First-principles data

PBEsol on r²SCAN geometries predicts that 1/2[1-10](111) slip in BP [F-43m, #216] (glide-set slip) (remark: not checked against measurements) has a unstable stacking fault energy (relaxed only along the normal) of 7091 mJ/m².

ωB97M-V/C-PCM//B3LYP-D4 gives the aqueous cleavage of the Si-O bond of SiF3-OB(OH)3⁻ (a cluster model of borosilicate glass) by water (pure water, 3 explicit water molecules added, via the associative pathway) (remark: this method missed its lab check; no saddle was found, so a constrained structure stands in for it) a Gibbs energy of the fourth transition state relative to the separated reactants (Si-O breaks, 25 °C) of 20.4 kJ/mol.

scalar-relativistic MP2 predicts that an isolated pair of neutral Pd atoms (lowest electronic state found, relative to the separate atoms) (remark: not checked against measurements) has an interaction energy (0.4 Å apart) of 5741.8 eV, an interaction energy (0.5 Å apart) of 3031.4 eV, an interaction energy (0.6 Å apart) of 1730.1 eV, an interaction energy (0.7 Å apart) of 992.8 eV, an interaction energy (0.8 Å apart) of 572.4 eV and an interaction energy (0.9 Å apart) of 342.4 eV.

HSE06 predicts that the hydrogen-vacancy pair (H_i–V_Si) in zinc blende SiGe (an ordered alloy, charge -1, spin 1, about C3v symmetry, nucleus: Si with 4 Ge at 2.40 Å, 6.14 Å from the atom with the most spin, mean of 3 alike) has a net spin on the atom (in its Voronoi cell) of 0.011 electrons, a net s spin on the atom (in its PAW sphere) of 0.001 electrons and a net p spin on the atom (in its PAW sphere) of 0.004 electrons.

a collision-limit estimate on ωB97M(2)//PBE0-D3(BJ) gives the gas-phase reaction [GaMe2Br]2 → 2 GaMe2Br (remark: not checked against measurements) a log10 of an upper bound on the high-pressure rate constant in s⁻¹ (200 °C) of 7.9, a log10 of an upper bound on the high-pressure rate constant in s⁻¹ (300 °C) of 9.8 and a log10 of an upper bound on the high-pressure rate constant in s⁻¹ (400 °C) of 11.2.

HSE06 ΔSCF on r²SCAN+rVV10 geometries gives a C atom (in C3H7AlO; bonded to H, O and 2 C) of the adsorbed product of the step O-H* + O-AlMe(OiPr)* → (O)2Al(OiPr)* + CH4 (earlier: AlMe2(OiPr) monomer binds at O-H and loses Me as CH4) on α-Al2O3 (0001) (hydroxylated, bridging OH: 15.3 nm⁻²) (adsorbed at an areal density of 0.73/nm²) (remark: not checked against measurements; the product may have lower forms) a core-level C 1s binding-energy shift (relative to C bonded to H, O and 2 C in gaseous AlMe2(OiPr)) of -1.16 eV.

optB88-vdW//r²SCAN+rVV10 predicts that tetrakis(dimethylamido)hafnium adsorbed on a full inhibitor layer of acetic acid (bound by AcOH → C2H3O2* + ½ H2; 5.6 per nm²), less one molecule per cell, on TiN(100) (clean surface) (A = 1.78 nm² per cell) (remark: not checked against measurements; its electronic state is in doubt) has a molecular adsorption energy (negative if bound) of -1.41 eV.

rev-vdW-DF2 predicts that gaseous Sn(Me)3(OH) (from the crystal with space group P21, an ordered model of a disordered crystal) has a dipole moment of 2.22 D and a lowest harmonic wavenumber of 22 cm-1.

r²SCAN+rVV10 predicts that a gain peak (mostly the antisymmetric C-H stretch of CH3 bonded to Si) in the infrared difference spectrum (after less before, reacting groups only, field normal to the surface, 20 cm-1 line width) of the step Si-H* + SiMe3(NMe2) → Si-SiMe3* + HNMe2 on (110) face of silicon with one hydrogen atom chemisorbed on each outermost atom (in-plane cell area of 1.3 nm²) (remark: the product may have lower forms) has a harmonic wavenumber of 3094 cm-1.

transition-state theory on ωB97M-V//r²SCAN+rVV10 predicts that the reaction O-H* + MoF6 → O-MoF5* + HF on amorphous Ta2O5 film surface with an areal OH density of 4.7/nm² (cell footprint 1.27 nm², gas pressure set to 10 Pa) (remark: r2SCAN+rVV10 missed its lab check on sticking probabilities; a lower path may exist; a proton moves first, over the path's highest saddle; includes a surface proton's move; one patch of a glass that a learned potential made; other bonds change too; the slab has a lower form) has a log10 of the net rate per site in s⁻¹, ignoring competing reactions (150 °C) of 4.2, a log10 of the net rate per site in s⁻¹, ignoring competing reactions (250 °C) of 4.2, a log10 of the net rate per site in s⁻¹, ignoring competing reactions (350 °C) of 3.9 and a log10 of the net rate per site in s⁻¹, ignoring competing reactions (450 °C) of 3.5.

r2SCAN predicts that Co at the Σ3 STGB (boundary plane (111), tilt axis [1-10]) in bcc W (interstitial, 2.87 solute atoms/nm²) has a shortest Co-W distance of 2.27 Å, a Bader charge of the Co solute of -0.69 e and an expansion normal to the boundary, relative to the clean one of 0.27 Å.

r²SCAN+rVV10 predicts that a cluster of 6 tin atoms on the ruthenium (0001) surface with a quarter monolayer of oxygen ordered (2×2) in hcp hollow sites (before reaction with the surface) (remark: this method missed its lab check; a larger cell may hold a lower, longer shape; the slab's magnetism may be an artefact) has an energy of the heaped or upright form less the flat-lying form of 0.95 eV.

r²SCAN+rVV10 gives the band of the wag of SiH2 bonded to I and O (mixed with the bend of OH bonded to Si; one mode per cell) at the reacting site after the step O-H* + SiH2I2 → O-SiH2I* + HI on α-cristobalite SiO2(101) with 4.9 single silanols per nm² (1.6 nm² cell) (remark: such values missed their lab check in r2SCAN+rVV10; the product may have lower forms) a harmonic wavenumber of 866 cm-1.

PBEsol predicts that V_In in bixbyite In2O3 [Ia-3, #206] (In(C2) site, q = -3) (remark: a lower structure may have been missed; this charge state may not be the stable one) has a distance from the vacant site to O (the 2 nearest O) of 2.24 Å, a distance from the vacant site to O (the 3rd to 4th nearest O) of 2.45 Å and a distance from the vacant site to O (the 5th to 6th nearest O) of 2.55 Å.

r2SCAN predicts that a Ga atom (bonded to 4 O; 3.01 Å from the defect) at interstitial H (charge +1; as a hydroxyl; nearest metals Zn at 2.5 Å, Zn at 2.5 Å, In at 2.7 Å, Ga at 3.0 Å and Ga at 3.0 Å) in amorphous InGaZnO4 (cooled at 270 K/ps) (remark: not checked against measurements; a learned potential made the glass; without the cell's charged background, about 0.2 eV higher per unit of positive charge; with the core hole its sign may differ) has an initial-state Ga 1s binding-energy shift (relative to its element's mean in the defect-free film) of -0.12 eV and an initial-state Ga 1s binding-energy shift (relative to the same atom without the defect) of 0.14 eV.

optB88-vdW//r²SCAN+rVV10 gives the reaction Hf(NMe2)4 → Hf(NMe2)3* + NMe2* (Hf(NMe2)4 = tetrakis(dimethylamido)hafnium) at a full inhibitor layer of butanethiol (bound by BuSH → C4H9S* + ½ H2; 5.6 per nm²), less one molecule per cell, on clean (110) surface of copper (A = 1.08 nm² per cell) (remark: not checked against measurements; a surface atom is drawn up, over an unknown barrier; from a constrained structure, not a true saddle; the inhibitors move aside, over an unknown barrier) a transition-state energy (relative to the separated reactants) of 2.59 eV and an activation barrier (from the adsorbed state) of 3.62 eV.

r²SCAN+rVV10 gives tricarbonyl(cycloheptatriene)molybdenum adsorbed on a full inhibitor layer of 3-hexyne (bound by hexyne → C6H9* + ½ H2; 3.3 per nm²) on bare Mo(110) (1.54 nm² cell) (remark: not checked against measurements) a molecular adsorption energy (negative if bound) of -0.69 eV.

PBEsol gives polar o-ZrO2 with 6.25% of the cations replaced by Y and 1.56% of the O sites left vacant as compensation (film orientation (001), biaxial strain 0%, alloy model: one Zr30Y2O63 SQS, domain state: single, tensor axes: 1 = long axis, 3 = P direction from the fluorite reference) (remark: not checked against measurements) an elastic constant C11 of 347 GPa, an elastic constant C22 of 363 GPa, an elastic constant C33 of 358 GPa, an elastic constant C23 of 125 GPa, an elastic constant C13 of 113 GPa and an elastic constant C12 of 143 GPa.

HSE06 on r²SCAN geometries predicts that an O atom (bonded to 1 Ga and 2 Zn at 1.84 to 1.89 Å) in non-crystalline In–Ga–Zn oxide with [In]:[Ga]:[Zn] = 1:3:6 (quenched sample no. 3, free of defects) (remark: such values missed their lab check; a learned potential made the glass) has a quadrupole coupling C_Q of ¹⁷O of 5.80 MHz.

DD-RSH-CAM predicts that interstitial silver (Ag_i) in sinoite (Si2ON2) (remark: a lower state may be missing; the carriers may be the host's own; a charge may not be stable; this method missed its lab check on levels) has an emission width at 300 K (hole capture at charge 0) of 0.70 eV.

scalar-relativistic PBE0 predicts that a free pair of neutral calcium and gold atoms (lowest electronic state found, head-on collision, vs. center-of-mass energy) (remark: not checked against measurements) has a distance of closest approach (at 1000 eV) of 0.633 Å and a distance of closest approach (at 3000 eV) of 0.4472 Å.

r2SCAN gives polar orthorhombic (Pca21) ZrO2 with Ge on 6.25% of the cation sites ((111) film at +1% biaxial strain, one quasi-random Zr30Ge2O64 cell, lowest unconstrained path found for polarization reversal in 32 formula units) (remark: not checked against measurements; the path passes a structure below both polar states) a switching barrier of 3.6 meV per formula unit.

optB86b-vdW predicts that an antiparallel bilayer of GaS on H-MoTe2 sliding from AbA BaaB to AbA CbbC stacking (sites lettered from the bottom, anions in capitals, strained to a common lattice) (remark: not checked against measurements; sensitive to the choice of valence shells) has an interlayer binding energy (in AbA BaaB stacking) of 21.41 meV/Å², a sliding barrier (out of AbA BaaB stacking) of 20.55 meV per unit cell, a sliding barrier per area (out of AbA BaaB stacking) of 1.878 meV/Å², a sliding barrier (out of AbA CbbC stacking) of 8.18 meV per unit cell and a peak interlayer shear stress (out of AbA BaaB stacking) of 398 MPa.

DD-PBE0 gives H interstitial in amorphous Ga2O3 (model 1 (180 atoms/cell)) (remark: a learned potential made the glass; not checked against measurements) a transition level below conduction band (+1/-1, between each charge's most stable site, counting only the hydride at -1) of 0.28 eV and a transition level below conduction band (+1/-1, between each charge's most stable site) of 0.38 eV.

PBE0-D3(BJ)/SMD//B3LYP-D4 predicts that the aqueous cleavage of the As-O bond of As(OH)2-OAs(OH)2 (a cluster model of the native oxide of a III-V compound of As) by H2O2 (keeping its O-O bond) (3 further explicit waters, etchant at 1 mol/L, direct path with no adduct) (remark: this method missed its lab check; the change with temperature is unreliable; a lower path may exist) has a log10 of the Eyring rate per bond in s⁻¹ (80 °C, 1 mol/L of etchant) of -0.4.

r²SCAN+rVV10 predicts that one N2 molecule in amorphous H12Si108 (a-Si:H, 10 at.% H) (most stable location in one simulation box, center-to-nearest-atom distance in undisturbed glass: 2.22 Å, shortest contact: N···H 2.42 Å) (remark: not checked against measurements; a learned potential made the glass; for the intact gas, which may also react with the glass) has a solution energy (from the free gas, negative if bound) of 0.16 eV and a zero-point correction to the solution energy of 0.04 eV.

ωB97M(2)//PBE0-D3(BJ) predicts that gaseous WBr3 has an energy of the broken-symmetry doublet relative to the quartet of 54.6 kJ/mol.

LDA predicts that polar orthorhombic (Pca21) HfO2 with Sn on 25% of the cation sites (stress-free, one quasi-random Hf24Sn8O64 cell, single domain, axis 1 the long one and 3 along the polarization as counted from fluorite) (remark: not checked against measurements) has a piezoelectric constant e33 of -2.13 C/m², a piezoelectric constant e31 of -2.76 C/m², a piezoelectric constant e32 of -1.70 C/m², a piezoelectric constant e15 of -0.42 C/m² and a piezoelectric constant e24 of 0.38 C/m².

PBEsol + non-self-consistent spin-orbit coupling on rescaled r²SCAN geometries predicts that a free-standing 1.52 nm diameter [110] nanowire of Au [Fm-3m] (30 atoms per repeat, 300 K, current along the wire) (remark: not checked against measurements) has a ballistic conductance of 20.2 G₀, a ballistic conductance per cross-sectional area of 0.885 ×10¹⁵ S/m², a ratio to the bulk's ballistic conductance per area of 0.965 and a ratio to the bulk's conductivity (at the same constant relaxation time) of 0.830.

PBE0-D3(BJ)//ωB97X-D3(BJ) predicts that the protonolysis reaction TiI4 + CH3CH(CH3)OH → Ti(CH3CH(CH3)O)I3 + HI in the gas phase (remark: the same calculation in ωB97M-V missed its lab check on activation energies) has an activation enthalpy at 298 K (from separated reactants, singlet path) of 5.9 kJ/mol.

PBE0-D3(BJ)//ωB97X-D3(BJ) gives the gas-phase oxidative addition RhCl(PF3)2 + CH3CH2I → Rh(C2H5)ClI(PF3)2 (remark: the same calculation in ωB97M-V missed its lab check on activation energies; backside and radical paths weren't searched) an activation enthalpy at 298 K (from separated reactants, singlet path) of -7.5 kJ/mol.

CCSD(T)//ωB97X-D3(BJ) gives the gas-phase dissociative ionization e⁻ + CF3OCH3 → CH3OCF2⁺ + F + 2 e⁻ (parent molecule: methyl trifluoromethyl ether) a thermochemical threshold energy at 0 K of 12.68 eV.